First-principles data

Formula & Symmetry & Theory & Mean Bader charge (Cu) [e] & Mean Bader charge (Zn) [e] & Mean Bader charge (Ga) [e] \\
\hline
orthorhombic CuZn6Ga2 & Immm, no. 71 & r2SCAN meta-GGA & -0.42 & 0.16 & -0.27 \\